{"compound": "baddeleyite-type hafnium dioxide", "system": "hafnium vacancy, net spin 0 μB at charge -2 and 1 μB at charge -3, in a metastable form at charge -3", "method": "HSE06", "remark": "one charge is never the lowest (negative U); one vibration describes it poorly; such values missed their lab check", "1D effective phonon energy ħΩ, charge -2, -2/-3 CCD [meV]": 72, "S (q = -3, from the q = -2 geometry)": 120, "1D effective phonon energy ħΩ, charge -3, -2/-3 CCD [meV]": 32}